First-principles data

Within r²SCAN, MgAu5As in P4/mmm, #123 is found to have a maximum ρλ over the transport axes of 11.4 ×10⁻¹⁶ Ω m².
Within r²SCAN, Hf3CP in Cmcm, #63 is found to have a nearest-neighbour Hf–C distance of 2.25 Å and a nearest-neighbour Hf–P distance of 2.61 Å.
Within r²SCAN, Sr2InGaS5 in Cmc21, #36 is found to have a hole effective mass along a of 1.5 m0, a hole mass parallel to the c-axis of 2.0 m0 and a b-axis hole mass mh,b of 3.7 m0.
Within r2SCAN+U, Zn2MnWO6 in R3 is found to have an electron DOS effective mass of 6.0 m0, a CB effective density of states at 300 K of 3.7e+20 cm^-3, an energy of the next same-spin conduction band above the lowest conduction band of 0.08 eV, an effective mass (holes) of 8.0 m0, a hole density-of-states effective mass of 18 m0 and a hole effective density of states (Nv) at 300 K of 1.9e+21 cm^-3.
HfVPd14 in P4/mmm, #123 was studied in r²SCAN, where its magnitude of CQ(V) equals 1.18 MHz and its highest V NQR frequency equals 0.253 MHz.
Ca2InS4 in P-1, #2 was studied in r²SCAN, where its electron DOS effective mass equals 2.0 m0, its CB effective density of states at 300 K equals 7.1e+19 cm^-3, its spacing of the two lowest CBs equals 0.02 eV, its effective mass (holes) equals 7.6 m0, its hole density-of-states effective mass equals 11 m0 and its hole effective density of states (Nv) at 300 K equals 8.9e+20 cm^-3.
RbDyMo2O8 in P-3m1, #164 was studied in r2SCAN shifted to the HSE06 gap, where its refractive index perpendicular to the c axis at 589 nm equals 1.80 and its index of refraction along c at a wavelength of 589 nm equals 1.85.
Pa2C2S in C2/c, #15 was studied in r²SCAN, where its magnitude of ms(Pa) with SOC equals 0.26 μB.